Simulation summary

At the DFT (PBEsol) level, Cl substituting for Ti at the coincidence interface of C54 TiSi2(001) with N-terminated wurtzite AlN(000-1) (solute coverage of one atom per 0.79 nm², surface unit cells matched 4:9, relative rotation 0.1°, 2.5% and 1.9% strain on AlN, a < b < c setting) (remark: the same calculation in r2SCAN missed its lab check; an idealized interface, with no sites tried inside the AlN; may depend strongly on the coverage; the conductor would break within itself first; the fracture surfaces are metastable) shows a ΔW_sep per solute atom (Rice-Wang), solute on the TiSi2 fracture surface, negative for embrittlement of -4.05 eV.